An In atom (bonded to 5 O; 3.77 Å from the defect) at an O vacancy (charge +2; the missing O was bonded to 2 In and 2 Zn; nearest metals Zn at 2.0 Å, In at 2.2 Å, Zn at 2.3 Å, In at 2.4 Å and In at 3.6 Å) in amorphous In-Zn-O with In:Zn = 2:1 was studied in LAK on r²SCAN geometries (remark: such values missed their lab check, which had only other elements; a learned potential made the glass; includes a lasting rearrangement of the glass), where its quadrupole coupling constant C_Q of ¹¹⁵In equals 183 MHz.